Calculated properties

* cubic lead hafnium niobium oxide (Pb2HfNbO6) [Fm-3m]: DFT-LDA electronic density of states near the Fermi level (within about 0.4 eV) 0.370 states/eV per atom
* Au-Cu-Sn compound Au$_2$Cu$_2$Sn [No. 127], (100) slab, t$_{film}$ = 6.9 Å: DFT (PBEsol) (remark: doubtful) vacuum work function 4.25 eV
* Ru-Ir compound Ru$_3$Ir [No. 194], (0001) slab, t$_{film}$ = 8.6 Å: HSE06 hybrid DFT calculated band-gap energy 0.00 eV
* Hg$_5$ZnTe$_6$ (mercury zinc telluride) [No. 156], neutral vacancy on the mercury sublattice (site 4 of 5), relative to the pure elements, supercell of 48 atoms: DFT (PBEsol) E$_f$ 1.29 eV
* Cu$_3$AsS$_4$ [No. 31], nitrogen dopant on a sulfur site (site 2 of 3), 1 of 16 replaced: PET-OMAD-S (machine-learned potential) substitutional energy 1.74 eV
* CaScAsO [No. 51], neutral antisite arsenic on the scandium sublattice, relative to the pure elements, supercell of 32 atoms: HSE06 hybrid DFT (remark: doubtful: it includes the strain energy of another functional's geometry) E$_f$ 5.50 eV
* V-Mo compound V$_4$Mo$_3$ [No. 166]: DFT-LDA (remark: doubtful: it includes the strain energy of another functional's geometry) E$_{form}$ -0.11 eV/atom
* NaAlPb$_2$O$_6$ (sodium aluminum lead oxide) [No. 146], neutral antisite aluminum on the lead sublattice (site 2 of 2), relative to the pure elements, supercell of 40 atoms: DFT (PBEsol) E$_f$ -2.62 eV
* YZnAsO (11-20) surface [No. 166], t$_{film}$ = 9.8 Å: DFT-LDA EA 3.22 eV
* YPd$_2$Si (yttrium palladium silicide) [No. 194], neutral native yttrium interstitial, relative to the pure elements, supercell of 32 atoms: r2SCAN meta-GGA (remark: doubtful) E$_f$ 1.66 eV
* ordered Zr$_{0.375}$Ti$_{0.625}$N [No. 166], oxygen dopant on a nitrogen site (site 1 of 4), 12.5% O doping: DFT-LDA electronic density of states near the Fermi level (within about 0.4 eV) 0.414 states/eV per atom
* La3Ag5Zn6 [C2/m]: HSE06 hybrid DFT electronic density of states near the Fermi level (within about 0.4 eV) 0.474 states/eV per atom
* TiSn$_2$TaSe$_8$ (titanium tin tantalum selenide) [No. 12], neutral vacancy on the selenium sublattice (site 1 of 4), supercell size: 24 atoms: r2SCAN+SOC electronic density of states near the Fermi level (within about 0.4 eV) 0.357 states/eV per atom
* Bi2Sb2STe5 [Cm]: SCAN (remark: doubtful: the gap is so narrow that the bands may be inverted) m$_e$* 0.11 m₀
* trirutile Ta$_2$VO$_6$, gold dopant on a tantalum site, 1 of 8 replaced: r2SCAN meta-GGA (remark: not the ground state) unit-cell parameter a 4.733 Å, lattice parameter c 9.267 Å, average distance from the dopant site to its 6 nearest neighbors 2.327 Å, volumetric strain based on volume per atom 0.047 %
* ordered Mg$_{0.25}$Hg$_{0.5}$Zn$_{0.25}$S (11-20) surface [No. 160], t$_{film}$ = 6.0 Å: AM05 ionization potential 5.78 eV
* ordered Hf$_{0.5}$Zr$_{0.25}$Ti$_{0.25}$Se$_2$ [No. 12]: HSE06+D3 calculated band-gap energy 0.68 eV
* Ir7Rh2 [P-31m], (11-20) surface, 4.7 Å film: vdW-DF2 electronic density of states near the Fermi level (within about 0.2 eV) 1.572 states/eV per atom
* Y2CBr2 [R-3m], sheet, 3 layers: r2SCAN+D3(BJ) EA 4.69 eV
* Ta-Fe-Ir compound Ta$_6$FeIr [No. 200]: r2SCAN meta-GGA bulk modulus B$_0$ 244 GPa
* SrInClBr2 [P21/m], (010) surface, 14.1 Å film: TASK ionization potential 6.00 eV
* ordered Hg$_{0.4}$Zn$_{0.6}$Te [No. 8]: Stillinger-Weber (force field) bulk modulus B$_0$ 48 GPa
* Cu2GeTe3 [Cm], Ir substituting for Ge, 1 in 5: DFT (PBEsol) substitutional energy 0.85 eV
* CoNiAs (cobalt nickel arsenide) [No. 216], (110) slab, t$_{film}$ = 5.7 Å: HSE06 hybrid DFT (remark: doubtful) vacuum work function 4.63 eV